DFT results

PtLaSbO₆ (space group P312) was studied in DFT-PBEsol, where its heat of formation equals -1.83 eV/atom. Within rev-vdW-DF2, Hg₂TeO₄ (space group P2/c) is found to have a heat of formation of -0.62 eV/atom. Al₅Ni₄Co₃Ti₂ (space group P4mm) was studied in DFT-PBEsol, where its heat of formation equals -0.58 eV/atom. Within r2SCAN+D3(BJ), GaAl₃S₄I₄ (space group Cm) is found to have a heat of formation of -1.10 eV/atom. A two-dimensional (2D) nanosheet of PtSn₂Se₆ (space group R-3) (1 monolayer) was studied in r2SCAN+rVV10, where its heat of formation equals -0.40 eV/atom. Within GAM, Zn₃Ti₃N (space group Fd-3m) (remark: doubtful: it includes the strain energy of another functional's geometry) is found to have a heat of formation of -0.44 eV/atom. Within DFT-HSE06, AuAg₇Hf₂ (space group Amm2) is found to have a heat of formation of 0.04 eV/atom. Within DFT-HSE06, RhNiCo₂W₂ (space group C2) (remark: doubtful: it includes the strain energy of another functional's geometry) is found to have a heat of formation of 0.30 eV/atom.